- LaRh4In6 intermetallic (I-42m), (100) surface plane, d_slab = 10.3 Å: HSE (remark: doubtful: it includes the strain energy of another functional's geometry) surface energy 1.40 J/m²
- lanthanum nickel zinc oxide La2NiZnO6 (R-3), (11-20) surface plane, d_slab = 8.2 Å: r²SCAN surface energy 1.29 J/m²
- Ru2Ir3Co2 (C2/m), (100) surface, 8.7 Å film: r²SCAN surface energy 2.53 J/m²
- SrPdZnSn2 intermetallic (P4/nmm), (100) surface plane, d_slab = 4.5 Å: OFR2 (remark: doubtful: it includes the strain energy of another functional's geometry) surface energy 0.82 J/m²
- Rb2CaZn2S4 (C2/m), (010) surface, 4.0 Å film: GGA-PBEsol surface energy 0.37 J/m²
- thorium iridium silicide ThIrSi3 (I4mm), (100) surface plane, d_slab = 4.2 Å: r²SCAN surface energy 1.44 J/m²
- NaSe (P63/mmc), (11-20) surface, 9.3 Å film: GGA-PBEsol surface energy 0.36 J/m²
- yttrium copper silicide YCuSi (P63/mmc), (11-20) surface plane, d_slab = 10.2 Å: GGA-PBEsol surface energy 1.82 J/m²
- NpCuPO(100) surface (P4/nmm), d_slab = 7.4 Å: optPBE-vdW (remark: doubtful: it includes the strain energy of another functional's geometry) surface energy 1.46 J/m²
- Hf2Ni2GaBi (I-42d), (010) surface, 8.5 Å film: r2SCAN-L (remark: doubtful: it includes the strain energy of another functional's geometry) surface energy 1.71 J/m²
- tin selenide Sn2Se3 (Pnma), (010) surface plane, d_slab = 8.0 Å: LDA (remark: doubtful: it includes the strain energy of another functional's geometry) surface energy 0.49 J/m²
- PtCu intermetallic (I41/amd), (001) surface plane, d_slab = 15.2 Å: r²SCAN surface energy 1.98 J/m²
- calcium nickel silicide CaNiSi2 (Cmcm), (001) surface plane, d_slab = 7.8 Å: LDA (remark: doubtful: it includes the strain energy of another functional's geometry) surface energy 1.51 J/m²
- Ag9Cu (P4/mmm), (110) surface, 4.1 Å film: GGA-PBEsol surface energy 1.17 J/m²
- PdAu3 intermetallic (P63/mmc), (0001) surface plane, d_slab = 9.4 Å: r²SCAN surface energy 1.05 J/m²
- alpha-Nb2C(010) surface (Pnma), d_slab = 6.1 Å: r2SCAN+SOC (remark: doubtful: it includes the strain energy of another functional's geometry) surface energy 3.24 J/m²